First-principles data

crystal	symmetry	method	formation enthalpy [eV atom⁻¹]
Sr2InBi4	P-4m2	r2SCAN+rVV10	-0.57
UAlNaO₅	C2/c	r²SCAN	-3.04
K₂RbAsO₄	I4̄2m	r²SCAN	-1.84
Pd₃Se₂S	P4₂/mbc	r²SCAN	-0.42
RhRu₂NpB₂	Cmmm	r²SCAN	-0.59
Ga₉Ni₂Ba	P6/mmm	r²SCAN	-0.33
PuAgBaTe₃	Cmcm	r2SCAN+rVV10	-1.38
InSrBa₄	P4/mmm	r²SCAN	-0.21
ZnPt₆Nb	P4/mmm	r²SCAN	-0.61
Zn₂CuV	P4/mmm	r²SCAN	-0.12
PtIBr3	Cc	r2SCAN+rVV10	-0.26
MoTl₃Br₂Cl₆	P1̄	r2SCAN+U+rVV10	-1.00
Bi₂Mg₆PN	Fm3̄m	r²SCAN	-0.57
Rh₂Mg₃Si₃	Pnma	r²SCAN	-0.51
CeTl₂RbCl₆	P2₁/c	r2SCAN+U	-2.01
Sn₃Sb₂Se	P2₁/c	r2SCAN+rVV10	-0.13
Al₁₀Ru₂Yb	Cmcm	r²SCAN	-0.53
In₇PtBa₂	P4̄m2	r²SCAN	-0.54
Ga₂ZnAgCa	I4̄m2	r²SCAN	-0.35
NaAuS₂O₈	P2₁/c	r²SCAN	-1.29
Rb2BiWO4(PO4)	Ibca	r²SCAN	-2.26
V₃Cu₅TlO₁₃	P1̄	r²SCAN	-1.62
TiCrCuS₄	P2	r²SCAN	-1.06
CdYbGe	P6̄2m	r²SCAN	-0.60
AlPt₂Ba₂	R3̄m	r2SCAN+rVV10	-0.81
VRuPd	Cmc21	r²SCAN	-0.21
AgPd₃Mg₆	P2₁/m	r²SCAN	-0.48
SrLa2Se4	Cmcm	r2SCAN+rVV10	-2.30
AlMnLi₂S₄	P2/m	r²SCAN	-1.27
Mg12Ga6Al	R-3	r²SCAN	-0.06
TcPbI₆	C2/m	r2SCAN+rVV10	-0.34
Ag₅CuMg₂	Pbam	r²SCAN	-0.08